Calculated properties

Al₂O₃ (amorphous, bare surface), tricarbonyl(trimethylenemethane)ruthenium adsorbed on a full inhibitor layer of (dimethylamino)trimethylsilane (bound by SiMe3(NMe2) → SiC4H12N* + CH3*; 0.9 per nm²), simulation cell cross-section 1.11 nm² by r2SCAN+rVV10 (remark: one patch of a glass that a learned potential made) → minimum interatomic distance between H of the adsorbed molecule and Al of the substrate surface 2.85 Å, elevation of the precursor's Ru above the highest non-hydrogen atom of the undisturbed layer 0.4 Å, adsorbate net charge from Bader analysis -0.02 e